HISS predicts that Cu at the Ti position (CuTi) in rutile (TiO2) (μ_tot(q = +1) = 4 μB, μ_tot(q = 0) = 3 μB) (remark: the same atoms are lower as another defect; depends on the cell's size; such values missed their lab check) has an effective phonon energy at charge +1, +1/0 configuration coordinate of 34 meV, an energy released on relaxing charge state 0 from the equilibrium geometry of charge state +1 to its own of 1.24 eV, a Huang–Rhys factor S for relaxation in charge state 0 from the geometry of charge state +1 of 30, an effective phonon energy at charge 0, +1/0 configuration coordinate of 35 meV and an emission FWHM at 0 K for electron capture in charge state +1 of 0.50 eV. r2SCAN gives an O atom (bonded to 3 In; to 3 In and 1 Zn without the defect; 2.61 Å from the defect) at an O vacancy holding two H (charge +2; as one H on metal and a hydroxyl; the missing O was bonded to 4 In; nearest metals In at 2.1 Å, In at 2.3 Å, In at 2.3 Å, In at 2.7 Å and Zn at 3.7 Å) in amorphous In-Zn oxide (In:Zn = 2:1) (remark: not checked against measurements; a learned potential made the glass; without the cell's charged background, about 0.2 eV higher per unit of positive charge; with the core hole its sign may differ) an O 1s binding energy shift in the initial-state approximation, relative to the O mean in the pristine film of 0.37 eV and an initial-state contribution to the O 1s binding energy shift, referenced to the same atom with no defect present of 0.37 eV. G0W0@r2SCAN + r2SCAN relaxation energies predicts that a Mo interstitial defect (Mo_i) in Al7BN8 (Cm) (chemically ordered alloy) (remark: a lower state may be missing; less sure for a partly filled d or f shell; the host's gap may be too narrow; not converged with the cell's size; not checked against measurements) has a donor level (1+/0) above E_v of 2.63 eV and an acceptor ionization energy (0/1-) of 4.49 eV. LAK on r2SCAN geometries predicts that an O atom (bonded to 3 Ga at 1.85 to 1.98 Å) in a-GaZnO (Ga:Zn = 5:1) (non-defective cell, melt-quench realization 4) (remark: such values missed their lab check; a learned potential made the glass) has a ¹⁷O QCC (C_Q) of 5.75 MHz. r2SCAN gives BAs (F-43m) (under a constant hydrostatic tension of 2 GPa, in tension along [111], other stresses relaxed, stress and strain counted from the hydrostatic state) a stiffness of the softest long-wavelength acoustic mode at a tensile strain of 12.5% of 51.0 GPa. r2SCAN+rVV10 predicts that the reaction Ta-N + NH3 → Ta-NH2 + H-N of one molecule with one Ta-N bond in glassy Ta3N5 (single reaction site picked for a low TS: breaking bond 1.97 Å, first shell of attacked Ta 5 N, first shell of leaving N 3 Ta, angles to the bond at leaving atom 100° and 135°) (remark: barely checked against measurements; a learned potential made the glass; other bonds change too; probably about 0.2 eV too low, to judge by coupled cluster on molecules; the search is unsure in glasses with a metal; includes the molecule's move from another atom, where it may react more easily; the attacked bond doesn't fully break) has an energy barrier relative to the most stable pre-reaction complex at the bond of 0.53 eV. HSE06 predicts that W at the Al position (WAl) in wurtzite AlN (P63mc) (charge 0, spin 3/2, about Cs symmetry, nucleus: N with 3 Al at 1.87 to 1.89 Å and 1 W at 2.00 Å, 2.0 Å from the atom with the most spin, mean of 2 alike) (remark: the ground state is unsure) has a ¹⁴N principal hyperfine coupling constant (smallest in magnitude) of -0.95 MHz, a ¹⁴N HFC principal value A_ii (second largest in magnitude) of 2.14 MHz, a largest-magnitude principal value of the ¹⁴N hyperfine tensor of -2.43 MHz and a core-polarization correction to the ¹⁴N Fermi-contact hyperfine coupling of -0.99 MHz. HSE06-D3//r2SCAN+rVV10 gives O2 on zincblende ZnS(110), H2S coverage one per top Zn with 1/3 dissociative (SH + H) (undissociated, 0.82 molecules/nm²) (remark: not checked against measurements; at best metastable, as a reacted form is lower in r2SCAN+rVV10) an E_slab+ads − E_slab − E_ads,free of -0.10 eV. PBEsol gives polar orthorhombic (Pca21) Hf0.5Zr0.5O2 with Y on 6.25% of the cation sites and Cl on 3.12% of the anion sites (zero external stress, random alloy modelled by one Hf15Zr15Y2O62Cl2 SQS) (remark: not checked against measurements) a VRH bulk modulus of 195 GPa and an isotropic aggregate shear modulus, (G_V + G_R)/2 of 100 GPa. r2SCAN ΔSCF on HSE06 geometries gives a Si atom (bonded to 4 Si at 2.30 to 2.48 Å; 3.5 Å from the defect's centre; 2.6 Å into the Si from the interface) at an N dangling bond (backed by two Si) with added H (charge +2; 0.1 Å into the amorphous Si3N4 from the interface) in a stack of Si3N4-covered Si(001) (remark: atoms' shifts narrowly missed their lab check; one small model of the interface; includes a wider rearrangement of the stack; the frozen core made Si's shifts 12% too large in test molecules) a ΔE_B(Si 2p) referenced to the mean E_B inside the Si without the defect of 0.54 eV. PW6B95-D3(BJ)//ωB97X-D3(BJ) predicts that the gas-phase protolysis IrCl(CO)3 + H2O2 → Ir(OOH)(CO)3 + HCl (remark: the same calculation in ωB97M-V missed its lab check on activation energies; the saddle lies below the separated products) has a ΔH‡(298 K) relative to separated reactants on the singlet surface of 57.9 kJ mol⁻¹. TASK on r2SCAN+rVV10 geometries predicts that the Pt(111)/w-Al0.67Sc0.33N(0001)/Pt(111) capacitor in short circuit (8 cation monolayers, zigzag cation ordering, fcc Pt electrodes strained to the film's in-plane lattice, abrupt single-domain, every outermost cation at the top interface swapped for Hf, P pointing from the top interface toward the bottom one) (remark: not checked against measurements) has an internal electric field along the film normal (positive along the polarization) of -3.7 MV/cm. PBE0-D3(BJ) on r2SCAN+rVV10 geometries predicts that the reaction Nb-O + HF → Nb-F + H-O of one molecule with one Nb-O bond in glassy Nb2O5 (for one 1.79 Å Nb–O bond chosen for its low-energy transition state, attacked Nb coordinated by 6 O, leaving O by 2 Nb, Nb–O–Nb angle 144°) (remark: a learned potential made the glass; the molecule falls apart with no barrier; the attacked bond doesn't fully break) has a calculated zone-centre energy gap of the cell at the product geometry of 5.11 eV. ωB97M-V//ωB97X-D3(BJ) predicts that gaseous MoO (name: molybdenum monoxide) (remark: a ground state's spin is unsure) has an adiabatic electron affinity of 1.18 eV. PBEsol on r2SCAN geometries gives substitutional Ti on the Ni site in amorphous Ni55W45 (average over sites) (remark: not checked against measurements; a learned potential made the glass; only 2 sites gave a value; sites were chosen for an easy hop of the host's atom) a binding energy to a neighboring Ni vacancy (positive = attractive) of 0.00 eV. RPBE//rev-vdW-DF2 predicts that cyclo[CCH(O)CH2CH2CCHCHCH]* → CHCHCCH(O)CH2CH2CCH* on Rh(100) has an E_a from the adsorbed reactant of 0.80 eV. DD-PBE0 on HSE06 geometries predicts that the Fe-As pair (FeGa–AsN) in wurtzite GaN (charge -1, spin 2, about C1 symmetry, nucleus: Ga with 4 N at 1.90 to 1.96 Å, 3.23 Å from the atom with the most spin) (remark: the isotropic part lacks core polarization) has a gallium-69 contact hyperfine constant of 12.8 MHz and an anisotropic part (A∥ − a_iso)/2 of the ⁶⁹Ga hyperfine interaction of 0.83 MHz. HSE06 on r2SCAN geometries predicts that an O atom (bonded to 1 In and 2 Ga; 3.96 Å from the defect) at an O vacancy holding two H (charge +2; as one H on metal and a hydroxyl; the missing O was bonded to 1 In and 2 Ga; nearest metals Ga at 1.8 Å, Ga at 1.9 Å, In at 2.3 Å, Ga at 3.1 Å and Ga at 3.3 Å) in a-InGaO (In:Ga = 1:5) (remark: such values missed their lab check; a learned potential made the glass) has a ¹⁷O QCC (C_Q) of 4.59 MHz. ωB97M-V/SMD//B3LYP-D4 gives the first transition state in the aqueous oxidation of the Si-H bond of Si(SiH3)2(OH)-H (a cluster model of silicon) by peracetic acid with HF (3 further explicit waters, etchant at 1 mol/L, its parts already together, multistep oxidation; at this point: Si-O forms and H transfer) a Si–H(leaving group) Wiberg bond index of 0.91, an IAO net charge q(Si) of the central atom of 0.66 e, an IAO charge on the leaving H of -0.15 e and a Si-O Wiberg bond order (forming bond) of 0.30. r2SCAN predicts that t-phase Hf0.5Zr0.5O2 (space group P42/nmc) with 9.38 cation% La and 9.38 cation% P (zero external stress, random alloy modelled by one Hf13Zr13La3P3O64 SQS) (remark: the same calculation in r2SCAN+rVV10 missed its lab check; the tetragonal cell is distorted, and is tetragonal only on average) has a relative energy with respect to the monoclinic phase of -123.9 meV per formula unit. r2SCAN ΔSCF on r2SCAN+rVV10 geometries gives a Si atom (bonded to 4 Br, and to 2 O of the surface) of intact adsorbed SiBr4 on hydroxyl-covered monoclinic HfO2(-111) with OH densities of 2.3 nm⁻² (terminal) and 2.3 nm⁻² (bridging) (0.76 nm⁻² coverage) (remark: its lab check passed, but had no case like this; partly dissociated, with a bond stretched by over 18%; at best metastable, as a reacted form is lower) a BE(Si 2p3/2) relative to E_vac of the surface prior to adsorption (single-line experimental calibration) of 107.83 eV. PBEsol on rescaled r2SCAN geometries (VASP) gives lithium interstitial at the I_2 intrinsic stacking fault on the (0001) plane in CdSe (P63mc) (charge state +1, relative to its most stable bulk site on the lower-energy side of the polar fault) (remark: not checked against measurements; uncertain by about 0.01 eV from the potential step across the fault) a relative defect energy ΔE at a site neighbouring 4 Se, 1.3 Å from the fault mid-plane on the anion-face side of -0.115 eV. HSE06 (relaxed in HSE06) gives hydrogen interstitial defect in amorphous In-Al-Zn oxide of metal composition In:Al:Zn = 3:1:2 (N = 154 atoms, sample 5, E_F − E_CBM = 0, with respect to ½H2) (remark: a learned potential made the glass; not checked against measurements) a formation energy of the energetically most favourable site, charge +1 of -0.95 eV, a formation energy at the energetically preferred site for net charge -1, taking only the hydride form for the -1 state of 0.81 eV and an energy of formation at the most favourable site as a hydroxyl group with two neighbouring trapped electrons (charge -1) of 0.16 eV. LAK on r2SCAN geometries gives a Zn atom (bonded to 4 O; 2.08 Å from the defect) at an O vacancy with one H 3.5 Å away (charge -1; as H on metal; the missing O was bonded to 1 In and 3 Zn; the metals nearest to the vacant site are Zn at 1.5 Å, Zn at 2.0 Å, Zn at 2.1 Å, In at 2.1 Å and In at 3.5 Å) in amorphous In-Zn oxide (In:Zn = 1:3) (remark: such values missed their lab check; a learned potential made the glass; it may ionize in a larger cell; metals trap two of the electrons, and in HSE06 such forms are almost never as stable as charge +1; the sign means little, as η is near 1) a ⁶⁷Zn NQCC (C_Q) of -30.1 MHz.